DFT results

MoSeTe (R3m, no. 160), isolated sheet, 2 layers thick by PBE+D3(BJ) => hole mass (harmonic mean over directions) 1.312 m_e
α-zirconium nitride iodide (Pmmn, no. 59) by PBE+D3(BJ) => hole mass (harmonic mean over directions) 0.376 m_e
Pb₂CaSrO₆ (I4̄2m, no. 121) by DFT (PBEsol) (remark: doubtful: the gap is so narrow that the bands may be inverted) => hole mass (harmonic mean over directions) 0.708 m_e
Al₄GaInN₆ (Cm, no. 8) by DFT (PBEsol) (remark: doubtful) => hole mass (harmonic mean over directions) 0.830 m_e
alpha-molybdenum(IV) telluride by rev-vdW-DF2 => hole mass (harmonic mean over directions) 1.501 m_e
Y₃LiS₃TeSe (P6̄, no. 174) by DFT (PBE) => hole mass (harmonic mean over directions) 0.819 m_e, highest zone-centre vibration of the computed cell 436.1 cm⁻¹, energy of mixing from LiY3S3Se2 and LiY3S3Te2 in the P-62m structure -2.894 meV/atom
Al₄Sb₂AsBi (I4̄2m, no. 121) by mBJ => hole mass (harmonic mean over directions) 0.201 m_e
AlGa₇Sb₂PAs₅ (Pm, no. 6) by DFT (r2SCAN) => hole mass (harmonic mean over directions) 0.130 m_e
Sc₃GaB₂N₆ (Cm, no. 8) by DFT (PBE) => hole mass (harmonic mean over directions) 1.291 m_e, highest zone-centre vibration of the computed cell 1025 cm⁻¹
Y2Zr2O7 (Fd-3m) by PW91 (remark: doubtful) => hole mass (harmonic mean over directions) 1.261 m_e
Sn₂CdMgO₆ (Cm, no. 8) by DFT (LDA) (remark: doubtful) => hole mass (harmonic mean over directions) 4.342 m_e
GaAlSc₈N₁₀ (P1̄, no. 2) by DFT (LDA) (remark: doubtful: the gap is so narrow that the bands may be inverted) => hole mass (harmonic mean over directions) 0.410 m_e
lead sulphite (PbSO₃), isolated sheet by DFT (r2SCAN) (remark: doubtful) => hole mass (harmonic mean over directions) 5.351 m_e
yttrium(III) fluoride (YF₃) (Pm3̄m, no. 221) by DFT (PBE) (remark: doubtful) => hole mass (harmonic mean over directions) 4.445 m_e
aurous iodide (AuI) (P4₂/ncm, no. 138), isolated sheet, 1 layer thick by rVV10 => hole mass (harmonic mean over directions) 0.380 m_e
VTaSb₂O₁₀ (Cm, no. 8) by DFT (r2SCAN) => hole mass (harmonic mean over directions) 2.199 m_e
lanthanum lutetium oxide (LaLuO₃) (P3m1, no. 156) by DFT (PBE) (remark: doubtful) => hole mass (harmonic mean over directions) 1.143 m_e
MoWSe₄ (Pmma, no. 51) by r2SCAN+D3(BJ) => hole mass (harmonic mean over directions) 0.885 m_e
Al4P3As (Cm) by PBE+D3(BJ) => hole mass (harmonic mean over directions) 0.323 m_e
molybdite (molybdic anhydride) by DFT (LDA) => hole mass (harmonic mean over directions) 1.620 m_e
SnZn₂Mg₂SiO₈ (Imm2, no. 44) by PBEsol+D3(BJ) (remark: doubtful) => hole mass (harmonic mean over directions) 1.339 m_e
CdRb₂I₂Cl₂ (I4/mmm, no. 139) by DFT (PBEsol) (remark: doubtful) => hole mass (harmonic mean over directions) 3.047 m_e
Sn₂Ge₂SSe₃ (Pm, no. 6), isolated sheet, 1 layer thick by DFT (LDA) => hole mass (harmonic mean over directions) 0.259 m_e
Sb₂ScFeO₆ (R3m, no. 160) by SCAN (remark: not the ground state) => hole mass (harmonic mean over directions) 1.280 m_e, largest spin moment on one atom 4.113 μB
VReS₃Te (Pmn2₁, no. 31) by SCAN => hole mass (harmonic mean over directions) 1.402 m_e
WSSe (P3̄m1, no. 164), isolated sheet, 1 layer thick by LDA (VWN) => hole mass (harmonic mean over directions) 0.474 m_e
GaIn₃Se₄ (Pm, no. 6), isolated sheet, 1 layer thick by r2SCAN+D3(BJ) (remark: doubtful) => hole mass (harmonic mean over directions) 5.891 m_e
SiGeC₄N₈ (P4̄3m, no. 215) by DFT (LDA) (remark: doubtful) => hole mass (harmonic mean over directions) 1.031 m_e
AlSc₃In₂N₆ (Cm, no. 8) by RPBE => hole mass (harmonic mean over directions) 0.780 m_e
LuOBiS₂ (P4/nmm, no. 129) by PBE+D4 => hole mass (harmonic mean over directions) 0.173 m_e
Ge₃N₂O₃ (Cmcm, no. 63) by DFT (PBEsol) (remark: doubtful) => hole mass (harmonic mean over directions) 0.806 m_e
ZnCdIn4O8 (F-43m) by mBJ (remark: doubtful) => hole mass (harmonic mean over directions) 3.220 m_e